Computed values

orthorhombic CsZnInAs2 [#62]; GLLB-SC; theoretical E_g (GLLB-SC) 0.45 eV